| Crystal | System | Theory | Remark | log10 of the net turnover frequency in s⁻¹ at 250 °C, neglecting competing reactions | log10 of the net turnover frequency in s⁻¹ at 400 °C, neglecting competing reactions | log10 of the net turnover frequency in s⁻¹ at 550 °C, neglecting competing reactions |
|---|---|---|---|---|---|---|
| aminated m-HfO2(001) slab carrying bridge-bonded NH2 (3.8 nm⁻²) and bridge-bonded OH (3.8 nm⁻²) | reaction [C6H6N]* + MoO2Cl2 → Cl* + [C6H6N]MoO2Cl at a full inhibitor layer of aniline (bound by aniline + NH2* → C6H6N* + NH3; 3.8 per nm²), less one molecule per cell,, 1.06 nm² cell, gas at 10 Pa | transition-state theory on r²SCAN+rVV10 | not checked against measurements; in the adsorbed product the ligand only bridges to the surface; no saddle was found; the products lie above the transition state; the slab has a lower form; with estimated vibrations | -0.8 | 1.1 | 1.8 |